{"formula": "HgHfSe2", "sg": "R-3m", "xc": "r²SCAN+rVV10", "density [g/cm3]": 8.33, "energy relative to competing phases [meV atom⁻¹]": 45, "cohesive energy (E_coh) [eV atom⁻¹]": 4.32}
{"formula": "cubic RbPbBr3", "sg": "Pm-3m, #221", "xc": "r2SCAN meta-GGA", "density [g/cm3]": 4.26, "energy relative to competing phases [meV atom⁻¹]": 58, "cohesive energy (E_coh) [eV atom⁻¹]": 2.92}
{"formula": "MoH2S2", "sg": "P-6m2", "xc": "r²SCAN+rVV10", "density [g/cm3]": 3.48, "energy relative to competing phases [meV atom⁻¹]": 16, "cohesive energy (E_coh) [eV atom⁻¹]": 3.95}
{"formula": "CoRhO(PO4)", "sg": "C2/c", "xc": "r2SCAN meta-GGA", "density [g/cm3]": 5.10, "energy relative to competing phases [meV atom⁻¹]": 32, "cohesive energy (E_coh) [eV atom⁻¹]": 5.08}
{"formula": "As1 Hg1 K1", "sg": "P6_3/mmc, #194", "xc": "DFT (PBE)", "density [g/cm3]": 5.53, "energy relative to competing phases [meV atom⁻¹]": -22, "cohesive energy (E_coh) [eV atom⁻¹]": 1.71, "D(EF) [per eV per atom]": 0.05}
{"formula": "TlF3", "sg": "Pnma", "xc": "r2SCAN meta-GGA", "density [g/cm3]": 8.66, "energy relative to competing phases [meV atom⁻¹]": -833, "cohesive energy (E_coh) [eV atom⁻¹]": 3.19, "measured": "density = 8.65 g/cm³ (298 K)"}
{"formula": "C14 Laves phase ZrRe2", "xc": "DFT (PBE)", "density [g/cm3]": 14.61, "cohesive energy (E_coh) [eV atom⁻¹]": 7.66, "D(EF) [per eV per atom]": 0.88}
{"formula": "K2 O6 Ru1 Sb1", "sg": "P23, #195", "xc": "r2SCAN meta-GGA", "density [g/cm3]": 4.54, "cohesive energy (E_coh) [eV atom⁻¹]": 4.34}
{"formula": "Be1 C4 Mg1", "sg": "P4_2/nnm, #134", "xc": "r2SCAN meta-GGA", "density [g/cm3]": 1.66, "energy relative to competing phases [meV atom⁻¹]": 439, "cohesive energy (E_coh) [eV atom⁻¹]": 5.63}
{"formula": "RbKGa2H4", "sg": "Amm2", "xc": "r2SCAN meta-GGA", "density [g/cm3]": 2.92, "energy relative to competing phases [meV atom⁻¹]": 6, "cohesive energy (E_coh) [eV atom⁻¹]": 2.38}
{"formula": "Al3 Mo2", "sg": "P-3m1, #164", "xc": "r2SCAN meta-GGA", "density [g/cm3]": 5.08, "energy relative to competing phases [meV atom⁻¹]": 324, "cohesive energy (E_coh) [eV atom⁻¹]": 4.43, "D(EF) [per eV per atom]": 0.34}
{"formula": "CaZn2N2", "sg": "P63/mmc", "xc": "r2SCAN meta-GGA", "density [g/cm3]": 5.36, "energy relative to competing phases [meV atom⁻¹]": 42, "cohesive energy (E_coh) [eV atom⁻¹]": 3.42}